First-principles data

Fe2Pt (space group C2/m) by PBEsol -> average Fe-site bond length (12 nearest neighbors) 2.639 angstrom
IrFe5 (space group C2/m) by PBEsol -> average Fe-site bond length (12 nearest neighbors) 2.463 angstrom
Co3FeNi4 (space group Cm) by PBEsol -> average Fe-site bond length (12 nearest neighbors) 2.460 angstrom
FePt2Ni4 (space group C2/m) by PBEsol -> average Fe-site bond length (12 nearest neighbors) 2.623 angstrom
FeAu5 (space group C2/m) by r²SCAN -> average Fe-site bond length (12 nearest neighbors) 2.832 angstrom